[r²SCAN+rVV10] Cd4HgS4Se(010) surface (space group Cm), film thickness 4.2 Å: surface formation energy = 0.44 J m⁻²
[vdW-DF3-opt2] Ta3NbC (space group C2/m), (110) surface, 12.5 Å film: electronic DOS in a window of about ±0.2 eV centered on the Fermi energy = 0.786 states/eV per atom
[DFT (LDA)] KN2O2SF5 (space group P21/m), chlorine substituting for oxygen (ClO) (2-fold site), 1 in every 8 substituted: total spin moment ms of the cell = 1 Bohr magnetons, largest local spin magnetic moment μ_spin = 0.344 Bohr magnetons
[SevenNet-l3i5 (machine-learned potential)] In2Al2N3P (space group P3m1), (11-20) surface, 8.5 Å film: surface formation energy = 0.45 J m⁻²